PBEsol predicts that a neutral Ga-site vacancy (V_Ga) in GaRh7 (Fm-3m, No. 225) (simulation box of 32 atoms) has an average DOS within approximately ±0.4 eV of the Fermi level of 1.107 states/eV per atom. HSE06 predicts that Pt substituting for Li in Li2MnBr4 (Cmmm) (1 in 8) has a calculated largest energy gap near the Fermi level of 2.231 eV, a calculated gap between the highest occupied and lowest unoccupied levels of 2.231 eV, a total spin moment m_s of the cell of 21 μB and a maximum spin magnetic moment on a single atom of 4.656 μB. PBEsol predicts that Pb3SnTi12 (Imm2, No. 44) has a cell volume per atom of 18 Å3/atom. rVV10 predicts that a sheet of In6TeS2Se3 (Cm) (1 layer) has a hole effective mass m_h* harmonically averaged over directions of 0.306 m_0.